1. ScAgGa2 (space group Cmcm): DFT (r2SCAN) reflectance (450 nm) 52 %, reflectance (550 nm) 56 %, reflectance (633 nm) 56 %, reflectance (650 nm) 56 %